First-principles data

We ran PBEsol on the Ba(Ga) defect in monoclinic gallium sesquioxide (Ga tetrahedral site, q = -1) (remark: its small supercell probably lowers the symmetry) and found that its Ba–O distance to the 3 nearest O neighbors is 2.32 angstrom, its k_stretch(Ba–O) for the 3 nearest O atoms is 8.8 eV/Å², its 4th shortest Ba–O interatomic distance is 2.37 angstrom and its spring constant along the line from barium to the 4th closest oxygen atom is 7.4 eV/Å².